Calculated properties

r2SCAN gives the (011) surface of CuBeSi3As5 in P1 a surface energy of 0.86 J/m2.

r²SCAN+rVV10 predicts that the (11-23) surface of Mg4Se3S in R3m has a surface energy of 0.81 J/m2.

r2SCAN predicts that rhombohedral yttrium oxide fluoride (0001) in R3̄m, no. 166 has a surface energy of 0.52 J/m2.

PBEsol predicts that Sn₂GeTa₄O₁₃ (001) in P1, no. 1 has a surface energy of 0.81 J/m2.

r2SCAN gives Ta₆Mo₂FeBe₃ (011̄4) in P3̄m1, no. 164 a surface energy of 2.60 J/m2.

r²SCAN+rVV10 predicts that MoRuGe (331) in F4̄3m, no. 216 has a surface energy of 2.62 J/m2.

r²SCAN+rVV10 gives Cs₂RbAsTe₃ (010) in C2/c, no. 15 a surface energy of 0.25 J/m2.

r2SCAN predicts that the (130) surface of Hf3N4 in Cmcm has a surface energy of 1.80 J/m2.